Computed values

Ge, complex of substitutional C and the vacancy (C<sub>Ge</sub>–V<sub>Ge</sub>), at the measured lattice, charge -3, spin 1/2, about Cs symmetry, nucleus: Ge with 4 Ge at 2.44 to 2.48 Å, 3.55 Å from the atom with the most spin / DD-PBE0 on HSE06 geometries (remark: the isotropic part lacks core polarization) / isotropic ⁷³Ge hyperfine coupling a -9.34 MHz / axial ⁷³Ge hyperfine coupling b (A∥ = a + 2b) -2.20 MHz